Computed values

With a collision-limit estimate on ωB97M(2)//PBE0-D3(BJ), we obtain for the gas-phase reaction Si(OH)4 → Si(OH)3 + OH (remark: not checked against measurements) a log10 of an upper bound on the high-pressure rate constant in s⁻¹ (200 °C) of -44.5, a log10 of an upper bound on the high-pressure rate constant in s⁻¹ (300 °C) of -33.5 and a log10 of an upper bound on the high-pressure rate constant in s⁻¹ (400 °C) of -25.8.

With r2SCAN with semicore states, we obtain for an In atom (bonded to 6 O at 2.09 to 2.30 Å) in amorphous indium gallium zinc oxide with an atomic ratio of In:Ga:Zn = 5:1:3 (melt-quench model no. 3, without defects) (remark: such values missed their lab check, which had only other elements; a learned potential made the glass) a quadrupole coupling C_Q of ¹¹⁵In of -206 MHz.

Calculations on the Hf_Mo defect in α-molybdenum disilicide (space group I4/mmm) with r²SCAN (remark: not checked against measurements) yield a relaxation volume of 6.8 Å³, a slope of the formation energy with tensile biaxial strain in the (001) plane of -90 meV/% and a slope of the formation energy with tensile strain under uniaxial stress along [100] of -34 meV/%.

With GGA-PBEsol, we obtain for a single Mo adatom on Ta(110) with Ru in a quarter of its top layer (remark: not checked against measurements; the added element's arrangement is assumed) a hopping diffusion barrier in the easiest direction of 1.401 eV and a barrier for exchange with a surface atom of 1.162 eV.

Calculations on the band of the Si-H stretch of SiH bonded to Ge and two Si (one mode per cell) at the reacting site after the step SiH2Cl2(g) → SiH2Cl* + Cl* (at two bonded surface atoms (bare Ge and bare Ge)) on Si(110) surface with all other sites capped by H (1.3 nm² per periodic cell) with rev-vdW-DF2 (remark: the product may have lower forms) yield a mean length of the stretching bonds of 1.504 Å.

With HISS, we obtain for an O vacancy with extra NH, near the a-Al₂O₃/a-InGaZnO₄ interface (a-InGaZnO₄ side of interface 2, d = 0.7 Å) (remark: one site in one model; a lower structure may be missing; the passivant doesn't stay bonded at the defect; includes a wider rearrangement of the stack; not checked against measurements) a binding energy (positive if bound) relative to a free NH radical (charge +2 before and after) of 2.43 eV and a binding energy (positive if bound) relative to a free NH radical (Fermi level at mid-gap of amorphous InGaZnO4) of 2.43 eV.

With LC-ωPBE, we obtain for an As_2O≡Ga• centre near the interface of Al₂O₃ on Ga-terminated GaAs(001) (0.8 Å into the GaAs from interface 1, the upper cation-terminated (001) face of GaAs against Al2O3, total charge 0, reaction: Ga• + H2O → Ga-OH + H) (remark: one path at one site in one model; the released atom ends up bonded, not free; an end point may not be fully relaxed; the products have a lower arrangement; not checked against measurements) a reaction energy (final less initial state) of 0.56 eV.

Calculations on the decomposition of surface-bound NH₃ to surface-bound NH₂ and H on Ru(0001) with 2.0 coadsorbed CH₂CHCHCH₂ per nm² (slab cell with a surface area of 1.02 nm²) with RPBE//rev-vdW-DF2 yield an activation barrier from the adsorbed reactant of 1.20 eV, a reverse activation barrier from the separately adsorbed products of 1.41 eV and an energy of the transition state less that on the clean surface, both relative to the gas of 0.29 eV.

Calculations on a vacancy of Hf next to interstitial H in HfZrO4 (space group Pc) (polar orthorhombic phase, Hf and Zr in alternate (001) planes, charge -1, atom: Hf with 6 O at 2.00 to 2.24 Å, 3.8 Å from the defect) with r²SCAN yield a Bader charge of Hf (ground state) of 2.61 e and a change in the Bader charge of Hf (from the perfect crystal) of -0.05 e.

Calculations on B_Si–Oᵢ in zinc blende SiGe (an ordered alloy, charge -1, atom: Ge with 1 O at 1.81 Å, 1 B at 2.09 Å and 2 Si at 2.41 Å, 1.8 Å from the defect) with r2SCAN ΔSCF (remark: such values missed their lab check; one k-point can split like atoms by about 0.3 eV) yield an initial-state part of the Ge 2p shift (relative to the perfect crystal) of -0.32 eV and a final-state (screening) part of the Ge 2p shift (relative to the perfect crystal) of 0.29 eV.

With r2SCAN+rVV10, we obtain for one HF molecule in amorphous SiBCN with 8% H (modelled as Si28B24N54C8H10) (at one cell's lowest site, centred 1.91 Å from the nearest atom of the undisturbed glass, closest contact H to N 1.51 Å, at rest) (remark: the glass is a bond-switching model; for the intact gas, which may also react with the glass) a harmonic wavenumber of the guest with the glass held still (highest mode) of 2200 cm-1, a harmonic wavenumber of the guest with the glass held still (2nd highest mode) of 1160 cm-1, a harmonic wavenumber of the guest with the glass held still (3rd highest mode) of 1060 cm-1, a harmonic wavenumber of the guest with the glass held still (4th highest mode) of 260 cm-1, a harmonic wavenumber of the guest with the glass held still (5th highest mode) of 180 cm-1 and a harmonic wavenumber of the guest with the glass held still (6th highest mode) of 110 cm-1.

Calculations on monoclinic Hf₀.₅Zr₀.₅O₂, space group P21/c, with Ti substituted on 6.25% of the cation sublattice (0 GPa, Hf₁₅Zr₁₅Ti₂O₆₄ quasirandom supercell, single configuration) with GGA-PBEsol (remark: not checked against measurements) yield a computed band gap (counting any defect levels) of 3.0 eV.

With r2SCAN+rVV10//rev-vdW-DF2, we obtain for Si₂H₆* on (CH₃)₃CN-precovered Mo(110), 1.7 (CH₃)₃CN nm⁻² (slab cell with a surface area of 1.75 nm²) (remark: the same calculation in rev-vdW-DF2 missed its lab check on clean surfaces; an adsorbed state may be short-lived; only a state on top of the layer, and a chemisorbed one may have been missed; it may split as it lands) an adsorption energy (negative if bound) of -0.31 eV.

With B2GP-PLYP-D3(BJ)//ωB97X-D3(BJ), we obtain for O⁻ production by DEA to gas-phase PtOCl₂ with PtCl₂ as the neutral fragment (remark: not checked against measurements; a ground state's spin is unsure) a thermochemical threshold energy at 0 K of 1.21 eV.

With PBE0-D3(BJ)//ωB97X-D3(BJ), we obtain for the gas-phase dissociative electron attachment e⁻ + Rh(O2CH)3 → Rh(O2CH)2 + O2CH⁻ (remark: not checked against measurements) a thermochemical threshold energy at 0 K of -0.50 eV.

Calculations on the gas-phase dissociative electron attachment e⁻ + SiMe2(tBu) → SiMe(tBu)⁻ + CH3 with r2SCAN-D4//ωB97X-D3(BJ) (remark: not checked against measurements) yield a thermochemical threshold energy at 0 K of 1.98 eV.

Calculations on one impact of a neutral 6.8 eV Xe atom on clean Pt(111) surface (projectile launched 30° from the normal, aimed to miss one top-layer platinum atom by 0.97 Å and another by 1.60 Å, 0 K substrate, depths taken from the highest host atom, negative above it) with r2SCAN molecular dynamics (remark: one trajectory, not a mean) yield a kinetic energy of the projectile (at 1.3 fs) of 6.87 eV, a kinetic energy of the projectile (at 24 fs) of 6.92 eV, a kinetic energy of the projectile (at 44.4 fs) of 6.86 eV, a kinetic energy of the projectile (at 65.1 fs) of 6.31 eV, a kinetic energy of the projectile (at 88.9 fs) of 2.38 eV and a kinetic energy of the projectile (at 94 fs) of 1.77 eV.

Calculations on gaseous Ru(O2CH) (name: (formato)ruthenium) with ωB97M-V without VV10//ωB97X-D3(BJ) (remark: not checked against measurements) yield a mean static electronic polarizability of 7.44 Å³.

Calculations on the reaction Ge2H6(g) → GeH3* + GeH3* (dissociative adsorption; GeH3 goes to the Si atom and GeH3 to the C atom) at the two atoms of one dimer (bare Si and bare C) on otherwise hydrogen-covered silicon (001)-(2×1) surface (in-plane supercell area 2.36 nm²) with rev-vdW-DF2//r2SCAN+rVV10 (remark: r2SCAN+rVV10 missed its lab check on barriers) yield an activation barrier (from the adsorbed state) of 0.50 eV, a transition-state energy (relative to the separated reactants) of 0.11 eV and an overall barrier (largest rise from any state to a later one) of 0.50 eV.

With rev-vdW-DF2, we obtain for atomic O coadsorbed with 1.9 preadsorbed CH₂CHCH₂ per nm² on Ir(111) (slab cell with a surface area of 1.03 nm²) a shortest bond from adsorbate O to surface Ir of 2.05 Å.

With transition-state theory on ωB97M(2)//PBE0-D3(BJ), we obtain for the gas-phase reaction SiH3(nBu) → SiH2 + butane (remark: not checked against measurements) a log10 of the high-pressure rate constant in s⁻¹ (200 °C) of -19.4, a log10 of the high-pressure rate constant in s⁻¹ (300 °C) of -13.6 and a log10 of the high-pressure rate constant in s⁻¹ (400 °C) of -9.5.

Calculations on a coherent rutile TiO₂/ZrO₂ multilayer with periodic (110) stacking (P1̄, 2:2 cation planes per period, zero-stress geometry, ideal rutile frame with a ≤ b, monodomain, fixed strain, 0 K) with GGA-PBEsol (remark: the same calculation in r2SCAN+rVV10 missed its lab check; undoped rutile TiO2 comes out much too soft) yield a permittivity between fields of ±1 MV/cm (normal to the layers) of 55.7, a polarization induced by 1 MV/cm (normal to the layers) of 4.85 μC/cm² and an energy density stored at 1 MV/cm (normal to the layers) of 2.41 J/cm³.

With HSE06+rVV10 on r2SCAN+rVV10 geometries, we obtain for single Cs atom on S-deficient freestanding monolayer 1H-MoS₂, two neighbouring S atoms removed from the top surface (remark: the same calculation in r2SCAN+rVV10 missed its lab check) a binding energy (at its deepest site, against the free atom, positive if bound) of 3.37 eV, an energy relative to the free atom (at the transition state for passing through) of 7.53 eV, an energy relative to an adatom on the pristine sheet (at its deepest site) of -1.20 eV and an energy relative to an adatom on the pristine sheet (at the transition state for passing through) of 9.71 eV.

Calculations on gaseous C5F10O (name: perfluoro(3-methyl-2-butanone)) with ωB97M-V without VV10//ωB97X-D3(BJ) yield a dipole moment of 0.45 D and a mean static electronic polarizability of 10.7 Å³.

With HSE, we obtain for the Li_Sr defect in cubic strontium titanate (remark: the host's gap is unsure; not checked against measurements) a transition level above valence band (+1/-1) of 0.69 eV and a transition level below conduction band (+1/-1) of 2.65 eV.

Calculations on the gas-phase dissociation CF2=CFCH=CH2 → CH2CCFCF2 + H (parent molecule: 1,1,2-trifluoro-1,3-butadiene) with CCSD(T)//ωB97X-D3(BJ) (remark: not checked against measurements) yield a bond dissociation energy at 0 K of 4.55 eV.

With LAK on r2SCAN geometries, we obtain for an O atom (bonded to 2 In, 1 Ga and 1 Zn; 3.35 Å from the defect) at interstitial H (charge +1; as a hydroxyl; nearest metals In at 2.6 Å, In at 2.8 Å, Ga at 2.8 Å, In at 2.9 Å and Ga at 3.1 Å) in amorphous indium gallium zinc oxide with an atomic ratio of In:Ga:Zn = 2:1:1 (remark: such values missed their lab check; a learned potential made the glass) a quadrupole coupling C_Q of ¹⁷O of 3.70 MHz.

Calculations on a Ga atom (bonded to 4 O; 3.22 Å from the defect) at interstitial H (charge -1; as a hydroxyl; nearest metals Zn at 2.3 Å, Ga at 2.5 Å, Zn at 2.6 Å, In at 2.8 Å and Zn at 2.9 Å) in amorphous In-Ga-Zn oxide (In:Ga:Zn = 4:2:3) with r²SCAN (remark: not checked against measurements; a learned potential made the glass; it may ionize in a larger cell; metals trap two of the electrons, and in HSE06 such forms are almost never as stable as charge +1; includes a lasting rearrangement of the glass; without the cell's charged background, about 0.2 eV higher per unit of positive charge; with the core hole its sign may differ) yield an initial-state Ga 1s binding-energy shift (relative to its element's mean in the defect-free film) of -0.26 eV and an initial-state Ga 1s binding-energy shift (relative to the same atom without the defect) of 0.10 eV.

Calculations on an O atom (bonded to 1 In, 1 Ga and 1 Zn; to 1 In, 1 Ga and 2 Zn without the defect; 3.61 Å from the defect) at an O vacancy holding two H (charge 0; as one H on metal and a hydroxyl; the missing O was bonded to 3 In; nearest metals In at 2.0 Å, In at 2.1 Å, In at 2.3 Å, Zn at 3.0 Å and Zn at 3.2 Å) in amorphous-phase InGaZnO₄ with r²SCAN (remark: not checked against measurements; a learned potential made the glass; it may ionize in a larger cell; includes a lasting rearrangement of the glass; with the core hole its sign may differ) yield an initial-state O 1s binding-energy shift (relative to its element's mean in the defect-free film) of 0.41 eV and an initial-state O 1s binding-energy shift (relative to the same atom without the defect) of -0.48 eV.

Calculations on the reaction O-Hf(C5H5)(NMe2)2* + MeOH → O-Hf(C5H5)(NMe2)(OMe)* + HNMe2 (co-reactant's ligand exchange; following O-H* + HfCp(NMe2)3 → O-Hf(C5H5)(NMe2)2* + HNMe2; the grafted Hf is bonded to one O of the surface) on alpha-cristobalite SiO₂ (101) surface, single silanol coverage 4.9 /nm² (in-plane supercell area 1.63 nm²) with r2SCAN+rVV10 (remark: the saddle covers only part of the step) yield a Bader charge of the reacting Hf atom at the transition state of 2.43 e and a Bader charge of the reacting N atom at the transition state of -1.24 e.

Calculations on the gas-phase reaction CdF2 → CdF + F with PBE0-D3(BJ) yield a bond dissociation enthalpy at 298 K of 416.7 kJ/mol and a reaction entropy at 298 K and 1 bar of 138 J/(mol K).

With PBEsol + Boltzmann transport with a constant mean free path, we obtain for alpha-Zr (space group P63/mmc) (r2SCAN structure) (remark: not checked against measurements) a transverse orbital magnetoresistance Δρ/ρ (averaged over three axes, with field times mean free path at 100 T nm) of 1.0 %, a transverse orbital magnetoresistance Δρ/ρ (averaged over three axes, with field times mean free path at 1000 T nm) of 31 %, a longitudinal orbital magnetoresistance Δρ/ρ (averaged over three axes, with field times mean free path at 100 T nm) of 0.41 % and a longitudinal orbital magnetoresistance Δρ/ρ (averaged over three axes, with field times mean free path at 1000 T nm) of 9.4 %.